Pm-3m ScAl3(111) on P-3m1 HfSe2(0001) by r²SCAN+rVV10 (remark: this method failed a lab check: work of separation) → work of separation 0.539 J m⁻²
cubic CdSe(110)/rhombohedral Cs₂O(0001), fit 2 by r²SCAN+rVV10 → work of separation 0.307 J m⁻², minimum distance across the interface d_min 3.55 angstrom, interface dipole barrier 2.51 eV
Ta on AlP(110) by r²SCAN with HSE06 band edges (remark: this method failed a lab check: a barrier's change between two contacts on one III–V crystal; this method failed a lab check: a barrier's change between two nitrides or other such compounds on Si or Ge) → Schottky barrier Φn 0.495 eV, Schottky barrier Φp 1.76 eV
fcc Al(110)/cubic CsHgF₃(110) contact by r²SCAN+rVV10 with HSE06 band edges (remark: this method failed a lab check: a barrier's change between two metals on one substrate) → Schottky barrier Φn 0.109 eV, Schottky barrier Φp 2.22 eV
P4/mmm Sr2Nb5O9(001) on Fm-3m SrO(100) by r²SCAN+rVV10 → minimum distance across the interface d_min 2.36 angstrom, interface dipole barrier 1.41 eV
orthorhombic MgSiN₂(100)/tetragonal SnO₂(110), fit 2 by r²SCAN+rVV10 → work of separation 1.93 J m⁻², minimum distance across the interface d_min 1.72 angstrom, interface dipole barrier -0.537 eV
tetragonal WSi₂(001)/fcc Al(100) by r²SCAN+rVV10 → work of separation 2.58 J m⁻², minimum distance across the interface d_min 2.42 angstrom, contact potential difference Φ(WSi₂) − Φ(Al) 0.267 eV
orthorhombic FeSe₂(010)/cuprite Cu₂O(110) by r²SCAN+rVV10 → work of separation 0.981 J m⁻², minimum distance across the interface d_min 2.24 angstrom, interface dipole barrier 0.489 eV
hexagonal WS₂(0001)/tetragonal SnO(001) by r²SCAN+rVV10 → work of separation 0.273 J m⁻², minimum distance across the interface d_min 3.76 angstrom, interface dipole barrier 0.109 eV
vertical BN/WSSe heterostructure of monolayers by r²SCAN+rVV10 with HSE06 band edges → conduction band offset ΔEc (positive if lower in WSSe) 2.26 eV
β-Ga₀.₅Al₁.₅O₃/β-AlGaO₃, (001) orientation, at the in-plane lattice constant of β-Al₀.₇₅Ga₁.₂₅O₃ by a dielectric-dependent hybrid + SOC → conduction band offset ΔEc (positive if lower in β-Ga0.5Al1.5O3) -0.366 eV, calculated Eg(β-Ga0.5Al1.5O3) 6.83 eV, calculated Eg(β-AlGaO₃) 6.28 eV
Y₅Ge₃ on Ge(100) by r2SCAN meta-GGA → interface energy per unit area 0.210 J m⁻²
film of tetragonal GeO₂(100) on tetragonal CaO₂(001) by r²SCAN+rVV10 with HSE06 band edges → valence band offset ΔEv (positive if lower in CaO₂) -2.81 eV, conduction band offset ΔEc (positive if lower in CaO₂) -4.17 eV
InP/Ga₀.₀₆₂₅In₀.₉₃₇₅P, (001) orientation, at the in-plane lattice constant of InP by HSE06 + SOC → conduction band offset ΔEc (positive if lower in InP) 0.00483 eV, valence band offset ΔEv (positive if lower in Ga0.0625In0.9375P) -0.0241 eV, calculated Eg(InP) 1.38 eV, calculated Eg(In₀.₉₃₇₅Ga₀.₀₆₂₅P) 1.36 eV
monoclinic La₂Si₂O₇(001)/zircon-type GdVO₄(110) by r²SCAN+rVV10 → work of separation 1.22 J m⁻², minimum distance across the interface d_min 2.02 angstrom, interface dipole barrier 0.369 eV
P4/nmm SrHCl(001) on Fd-3m Ge(100) by r²SCAN+rVV10 with HSE06 band edges → valence band offset ΔEv (positive if lower in Ge) -1.79 eV, conduction band offset ΔEc (positive if lower in Ge) 2.58 eV
Ni3FeSe4 (space group P-43m) by r2SCAN meta-GGA → largest atom-resolved magnetic moment 2.70 μ_B, μ0M 0.01 T, spin polarization ratio at the Fermi energy (absolute value) 75 %, energy advantage of parallel spin alignment over the best alternative arrangement 10 meV per magnetic atom
tetragonal Mo₅Si₃(101)/rhombohedral GeTe(112̄0) by r²SCAN+rVV10 (remark: this method failed a lab check: work of separation) → work of separation 2.19 J m⁻²
β-Al₀.₂₅In₀.₂₅Ga₁.₅O₃/β-Ga₁.₇₅Al₀.₂₅O₃, (2̄01) orientation, at the in-plane lattice constant of β-Ga₂O₃ by a dielectric-dependent hybrid + SOC → conduction band offset ΔEc (positive if lower in β-Al₀.₂₅In₀.₂₅Ga₁.₅O₃) 0.0913 eV, calculated Eg(β-Al₀.₂₅In₀.₂₅Ga₁.₅O₃) 5.05 eV, calculated Eg(β-Ga1.75Al0.25O3) 5.25 eV
amorphous Hf2La2O7 on 4H-SiC by r2SCAN meta-GGA (remark: a learned potential made the glass) → insulator density 7.39 g cm⁻³, ε_inf (insulator) 4.08
Fm-3m Al(111) on Fm-3m AcH2(111) by r²SCAN+rVV10 → work of separation 1.46 J m⁻², minimum distance across the interface d_min 1.93 angstrom, contact potential difference Φ(Al) − Φ(AcH₂) 1.72 eV
hexagonal Zr(0001)/orthorhombic Sb₂Se₃(100) by r²SCAN+rVV10 (remark: this method failed a lab check: work of separation) → work of separation 2.75 J m⁻²
Al₀.₁₂₅Ga₀.₈₇₅As₀.₇₅Sb₀.₂₅/Al₀.₁₂₅Ga₀.₈₇₅As₀.₅₆₂₅Sb₀.₄₃₇₅, (001) orientation, at the in-plane lattice constant of Al₀.₁₂₅Ga₀.₈₇₅As₀.₇₅Sb₀.₂₅ by HSE06 + SOC → conduction band offset ΔEc (positive if lower in Al₀.₁₂₅Ga₀.₈₇₅As₀.₇₅Sb₀.₂₅) 0.127 eV, valence band offset ΔEv (positive if lower in Al₀.₁₂₅Ga₀.₈₇₅As₀.₅₆₂₅Sb₀.₄₃₇₅) -0.200 eV, calculated Eg(Al₀.₁₂₅Ga₀.₈₇₅As₀.₇₅Sb₀.₂₅) 1.02 eV, calculated Eg(Al₀.₁₂₅Ga₀.₈₇₅As₀.₅₆₂₅Sb₀.₄₃₇₅) 0.952 eV
hexagonal CaP(101̄0)/tetragonal Sr₃Ti₂O₇(001) by r²SCAN+rVV10 → work of separation 0.869 J m⁻², minimum distance across the interface d_min 2.31 angstrom, interface dipole barrier 1.68 eV